DFT-PBEsol gives Y2C3N6 (space group C2/m) a volume of 12 Å³ per atom. HSE06+D3(BJ) gives Pt₃STe₄Se (space group R3, rhombohedral) a volume of 21 Å³ per atom.